1. originally bare cubic-phase TaN(100) in which 1.3 N per nm² were replaced by 3 Cl apiece, A = 0.77 nm² per surface cell: r²SCAN+rVV10 (remark: r2SCAN+rVV10's magnetism here may be an artefact; the starting surface has a lower form) number of back bonds broken in the simulation cell 0.0
2. single In atom on freestanding monolayer 1H-MoS2 with one Mo and three adjacent S atoms removed from the upper face: rev-vdW-DF2 on r²SCAN+rVV10 geometries (remark: the same calculation in r2SCAN+rVV10 missed its lab check) binding energy at the most stable site, relative to the free atom (positive = bound) 2.53 eV, energy of the transition state for crossing the sheet, with the free atom as zero -1.75 eV, energy relative to an adatom on the pristine sheet at its deepest site -1.26 eV, energy change from an adatom on the pristine sheet to the transition state for crossing the sheet -0.48 eV
3. the reaction CNH2* → CNH* + H* on Si-terminated NbSi2(10-12): r²SCAN+rVV10//rev-vdW-DF2 (remark: the same calculation in rev-vdW-DF2 missed its lab check; the surface itself rearranges) reaction barrier measured from the adsorbed reactant 1.08 eV
4. anatase-type TiO2 with a clean exposed (101) plane, ordered monolayer of the phosphonic acid C12H27O3P (R-PO(OH)2 → RPO3H* + H*, R = dodecyl, H* on a surface anion): r²SCAN+rVV10 on rev-vdW-DF2 geometries (remark: this kind of calculation missed its lab check; at one density or more, protons moved, so the layer isn't quite the equation's product) energetically most favorable coverage on a per-molecule basis (out of 2.58, 3.45 and 5.17) 2.58 molecules/nm²
5. amorphous HfF4, reaction Hf(CH3)* + 3 F* → Hf vacancy + HfF3(CH3)(g) at a top Hf atom (originally bonded to 6 F), 1.39 nm² cell: RPBE//r²SCAN+rVV10 (remark: not checked against measurements; one site of one small amorphous model) etch product desorption energy 0.52 eV
6. SiO2 (amorphous, dried, strained and exposed Si, free OH: 1.4/nm²), C atom (bonded to 2 H, N and C) of intact adsorbed BuNH2, θ = 0.69 nm⁻²: HSE06 ΔSCF on r²SCAN+rVV10 geometries (remark: not checked against measurements; one small patch, and a learned potential made the glass; the surface is metastable, as it has a lower form) core-level C 1s binding-energy shift (relative to C bonded to 2 H, N and C in gaseous BuNH2) 1.29 eV
7. the reaction Ir(cyclo[C(CH2)CHCHCHCH])(chd)* → Ir(chd)* + cyclo[C(CH2)CHCHCHCH]* on Ir(111), chd: 1,3-cyclohexadiene: harmonic transition-state theory on RPBE//rev-vdW-DF2 log10(kf/s⁻¹) at 200 °C 10.8, log10(kf/s⁻¹) at 300 °C 11.2, log10(kf/s⁻¹) at 400 °C 11.6, log10 of the backward rate constant in site⁻¹ s⁻¹ at 300 °C and unit coverages 2.5
8. Si2ON2 (space group Cmc21), interstitial Mn: r2SCAN meta-GGA nearest-neighbour distance dNN of Mn (neighbour: N), charge -1 2.32 Å, nearest-neighbour distance dNN of Mn (neighbour: N), charge -2 2.03 Å